According to HISS, VCrIr3Mn3 in P-6m2 (remark: doubtful: a missing or small moment may come from starting with too little spin, or none) has an atomic volume of 12.4 Å^3/atom.